With r2SCAN + SOC, we obtain for AlZr₃C₂ MAX phase (remark: The undoped crystal's own electrons and holes change the coefficient by 10 μV/K or more up to 10²¹ per cm³ at 300 K, up to 10²¹ at 600 K and up to 10²¹ at 900 K, and the second set's often at heavier doping and lower temperature too. Those values hang on the overlap, and on giving electrons and holes the same relaxation time. r2SCAN can close a real gap. HSE06 gives these bands no gap) a undoped Seebeck coefficient with scattering by density of states (300 K) of 9 μV/K, a undoped Seebeck coefficient with scattering by density of states (600 K) of 8 μV/K and a undoped Seebeck coefficient with scattering by density of states (900 K) of 5 μV/K.

With r2SCAN + SOC, we obtain for AuPrGe [P6₃mc] (remark: The undoped crystal's own electrons and holes change the coefficient by 10 μV/K or more up to 10²¹ per cm³ at 300 K, up to 10²¹ at 600 K and up to 10²¹ at 900 K, and the second set's often at heavier doping and lower temperature too. Those values, of which some even have their sign reversed, hang on the overlap, and on giving electrons and holes the same relaxation time. r2SCAN can close a real gap. In the DFT code and without spin-orbit coupling, HSE06 gives these bands no gap) a undoped Seebeck coefficient with scattering by density of states (300 K) of 33 μV/K, a undoped Seebeck coefficient with scattering by density of states (600 K) of 75 μV/K and a undoped Seebeck coefficient with scattering by density of states (900 K) of 79 μV/K.

Calculations on Fe2P-type Pt₂Ge with r2SCAN + SOC (remark: The undoped crystal's own electrons and holes change the coefficient by 10 μV/K or more up to 10²¹ per cm³ at 300 K, up to 10²¹ at 600 K and up to 10²¹ at 900 K, and the second set's often at heavier doping and lower temperature too. Those values hang on the overlap, and on giving electrons and holes the same relaxation time. HSE06 gives these bands no gap) yield a undoped Seebeck coefficient with scattering by density of states (300 K) of -6 μV/K, a undoped Seebeck coefficient with scattering by density of states (600 K) of -11 μV/K and a undoped Seebeck coefficient with scattering by density of states (900 K) of -16 μV/K.

With HSE06 + SOC, we obtain for Sr₃P₄ [Fdd2] a undoped Seebeck coefficient with scattering by density of states (900 K) of -714 μV/K.

With HSE06 + SOC, we obtain for galena (lead sulfide) a undoped Seebeck coefficient with scattering by density of states (300 K) of 22 μV/K, a undoped Seebeck coefficient with scattering by density of states (600 K) of 10 μV/K and a undoped Seebeck coefficient with scattering by density of states (900 K) of 1 μV/K.

Calculations on delafossite copper tantalum nitride [R3̄m] with HSE06 + SOC yield a undoped Seebeck coefficient with scattering by density of states (900 K) of 568 μV/K.

With r2SCAN + SOC, we obtain for Zn₂HgMgSe₄ [I4̄2m] a undoped Seebeck coefficient with scattering by density of states (900 K) of -768 μV/K.

Calculations on Ca₆Ge₂O [Fm3̄m] with HSE06 + SOC yield a undoped Seebeck coefficient with scattering by density of states (600 K) of -654 μV/K and a undoped Seebeck coefficient with scattering by density of states (900 K) of -428 μV/K.

With r2SCAN + SOC, we obtain for GaMgY [P6̄2m] (remark: The undoped crystal's own electrons and holes change the coefficient by 10 μV/K or more up to 10²⁰ per cm³ at 300 K, up to 10²¹ at 600 K and up to 10²¹ at 900 K, and the second set's often at heavier doping and lower temperature too. Those values, of which some even have their sign reversed, hang on the overlap, and on giving electrons and holes the same relaxation time. r2SCAN can close a real gap. HSE06 gives these bands no gap) a undoped Seebeck coefficient with scattering by density of states (300 K) of 19 μV/K, a undoped Seebeck coefficient with scattering by density of states (600 K) of 23 μV/K and a undoped Seebeck coefficient with scattering by density of states (900 K) of 17 μV/K.

Calculations on zinc indium telluride [I4̄] with r2SCAN + SOC yield a undoped Seebeck coefficient with scattering by density of states (600 K) of -844 μV/K and a undoped Seebeck coefficient with scattering by density of states (900 K) of -491 μV/K.

Calculations on ZrMgN₂ [I4₁/amd] with HSE06 + SOC yield a undoped Seebeck coefficient with scattering by density of states (900 K) of -842 μV/K.

Calculations on gamma-NiZrH₃ with r2SCAN + SOC (remark: The undoped crystal's own electrons and holes change the coefficient by 10 μV/K or more up to 10²¹ per cm³ at 300 K, up to 10²¹ at 600 K and up to 10²¹ at 900 K, and the second set's often at heavier doping and lower temperature too. Those values hang on the overlap, and on giving electrons and holes the same relaxation time. r2SCAN can close a real gap) yield a undoped Seebeck coefficient with scattering by density of states (300 K) of -7 μV/K, a undoped Seebeck coefficient with scattering by density of states (600 K) of -13 μV/K and a undoped Seebeck coefficient with scattering by density of states (900 K) of -19 μV/K.